1. gas-phase protolysis Ru(CH2CHCH2)2(cod) + HCl → Ru(CH2CHCH2)(cod)Cl + CH3CHCH2, cod: 1,5-cyclooctadiene: ωB97X-D3(BJ) new Ru–Cl bond length in the first product 2.35 Å, first-product Mayer bond order for the newly created Ru–Cl bond 0.82, Hirshfeld charge of Ru in the first product 0.41 e, H-C bond length in the second product (bond formed by the reaction) 1.10 Å, Mayer bond order (MBO) of the newly formed H–C bond in the second product 0.96
2. vapor-phase conversion of RuOF4 and Al(CH3)2Cl into RuOClF3 and Al(CH3)2F by exchange of ligands: ωB97X-D3(BJ) new Ru–Cl bond length in the first product 2.20 Å, first-product Mayer bond order for the newly created Ru–Cl bond 1.06, Hirshfeld charge of Ru in the first product 0.91 e, Al-F bond length in the second product (bond formed by the reaction) 1.67 Å, Mayer bond order (MBO) of the newly formed Al–F bond in the second product 1.06, net charge on Al in the second product from Hirshfeld population analysis 0.65 e
3. RuCl4 + HCOOH → Ru(HCOO)Cl3 + HCl TS (protolysis, gas phase), triplet PES: ωB97X-D3(BJ) bond-breaking Ru···Cl distance 2.51 Å, Mayer bond order for the Ru-Cl bond being cleaved 0.49, bond-breaking H···O distance 1.60 Å, Mayer bond order for the H-O bond being cleaved 0.13, r(Ru–O) for the bond being formed 2.02 Å, Mayer bond index for the forming Ru-O bond 0.72